Computed values

According to DFT (PBE), rock-salt MgSe has a highest zone-centre vibration of the computed cell of 207.9 cm⁻¹.